Relaxed structures from a DFT study of Zn on Al's site in LaAlO3 (R-3c)

They can include metastable forms and reference structures, such as a clean host or a free molecule. Learned potentials proposed many of the starting structures, and made any amorphous part.

A periodic cell (Al31La32O96Zn, charge -1), relaxed in HSEsol:
160
Lattice="0 0 -12.9794 0 -12.2856 4.3265 -10.6397 6.1428 4.3265" pbc="T T T"
O -1.215 -2.136 -9.779
La -2.66 -4.607 -9.691
O -0.165 -4.616 -9.737
O -3.898 -2.445 -9.737
La -5.312 0.002 -9.732
O -2.826 0.002 -9.735
Al -2.661 1.536 -8.652
O -1.409 -8.639 -7.589
O -2.443 -6.233 -7.633
La -5.303 -6.132 -7.556
La -0.019 -6.132 -7.556
O -4.182 -3.982 -7.626
O -1.363 -3.602 -7.633
La -2.661 -1.556 -7.556
O -5.156 -1.524 -7.57
O -6.74 0.621 -7.57
O -1.419 0.622 -7.567
O -9.394 0.92 -7.569
O -4.081 0.92 -7.575
O -7.797 3.074 -7.573
La -5.32 3.066 -7.569
O -9.405 5.215 -7.568
Zn -2.661 -4.607 -6.489
Al -5.323 0.006 -6.487
Al -7.98 4.607 -6.489
La -0.002 -12.28 -5.409
O -1.24 -10.134 -5.403
O -3.902 -9.836 -5.411
O -5.526 -7.711 -5.384
La -2.66 -7.658 -5.422
O -0.165 -7.69 -5.408
O -9.224 -5.526 -5.404
O -6.573 -5.226 -5.414
O -1.139 -5.232 -5.352
La -10.634 -3.073 -5.409
O -8.154 -3.074 -5.403
La -5.302 -3.082 -5.422
La -0.018 -3.082 -5.422
O -6.564 -0.917 -5.407
O -1.237 -0.909 -5.409
O -9.223 -0.626 -5.414
O -3.912 -0.575 -5.389
La -7.982 1.528 -5.406
O -5.505 1.547 -5.415
O -9.205 3.677 -5.412
O -3.958 -5.612 -5.346
O -2.878 -2.981 -5.345
Al -5.343 -6.161 -4.307
Al -7.98 -1.536 -4.326
Al -2.665 -1.507 -4.306
Al -10.618 3.089 -4.345
Al -5.32 3.072 -4.325
La -2.661 -4.607 -3.288
O -10.435 4.64 -3.268
O -2.495 -9.216 -3.243
La -0.009 -9.216 -3.246
O -4.106 -7.078 -3.199
O -1.423 -6.769 -3.242
O -6.756 -6.748 -3.24
O -10.456 -4.618 -3.237
La -7.978 -4.599 -3.246
O -5.156 -4.598 -3.242
O -6.738 -2.445 -3.238
O -1.409 -2.45 -3.236
O -9.396 -2.154 -3.245
O -4.081 -2.12 -3.204
O -7.807 0.003 -3.249
La -5.326 0.002 -3.243
O -2.471 0.01 -3.241
O -4.084 2.144 -3.241
O -9.387 2.155 -3.238
O -6.737 2.455 -3.248
Al -2.664 -7.68 -2.159
Al -10.638 -3.077 -2.165
Al -5.321 -3.068 -2.159
Al -7.975 1.535 -2.16
Al -2.661 1.536 -2.163
La -2.657 -10.744 -1.082
O -0.172 -10.749 -1.077
O -3.892 -8.603 -1.062
O -6.555 -8.286 -1.084
O -1.238 -8.301 -1.088
O -8.163 -6.145 -1.079
La -5.313 -6.138 -1.08
O -2.823 -6.146 -1.076
La -0.008 -6.139 -1.08
O -6.567 -3.991 -1.083
O -1.245 -3.981 -1.076
O -9.221 -3.692 -1.082
O -3.908 -3.698 -1.081
La -7.977 -1.542 -1.082
O -5.502 -1.543 -1.062
La -2.66 -1.545 -1.08
O -0.17 -1.532 -1.083
O -9.178 0.603 -1.058
O -3.895 0.605 -1.079
O -6.544 0.922 -1.093
O -8.149 3.072 -1.08
Al -0.001 -9.214 0
Al -7.98 -4.607 0
Al -2.661 -4.607 0.001
Al -10.613 -0.011 0.02
Al -5.32 -0.001 0.001
Al -0.001 0 0
Al -7.98 4.607 0.001
O -1.426 -9.819 1.08
La -7.974 -7.678 1.083
O -5.151 -7.682 1.084
La -2.661 -7.669 1.081
O -6.739 -5.535 1.068
O -1.413 -5.517 1.082
O -9.394 -5.206 1.09
O -4.076 -5.233 1.077
O -7.796 -3.07 1.08
La -5.313 -3.075 1.081
O -2.498 -3.068 1.077
La -0.008 -3.076 1.081
O -9.401 -0.936 1.092
O -4.083 -0.913 1.089
O -6.746 -0.607 1.08
O -1.429 -0.611 1.063
O -10.44 1.523 1.121
La -7.976 1.54 1.083
O -5.15 1.535 1.078
La -2.664 1.53 1.083
O -6.739 3.688 1.082
O -9.393 3.986 1.084
La -10.635 6.137 1.08
Al -10.636 -6.138 2.161
Al -5.324 -6.141 2.16
Al 0 -6.146 2.16
Al -7.98 -1.536 2.164
Al -2.658 -1.534 2.16
Al -10.637 3.07 2.167
Al -5.324 3.067 2.166
O -1.237 -11.358 3.242
La -5.326 -9.208 3.247
O -2.85 -9.224 3.242
O -6.568 -7.058 3.244
O -1.24 -7.095 3.205
O -9.222 -6.759 3.245
O -3.912 -6.764 3.237
La -7.984 -4.611 3.244
O -5.521 -4.594 3.206
O -9.215 -2.464 3.247
O -6.56 -2.135 3.236
O -8.165 -0.002 3.248
O -6.566 2.134 3.238
La -7.987 4.607 3.244
O -9.222 2.464 3.259
Al -2.656 -7.707 4.307
Al -5.348 -3.061 4.308
Al -7.981 1.536 4.327
O -4.084 -8.306 5.41
O -7.811 -6.143 5.408
O -9.417 -3.993 5.421
O -6.783 -3.675 5.385
O -10.459 -1.529 5.389
La -7.984 -1.529 5.409
Al -7.986 -4.606 6.488
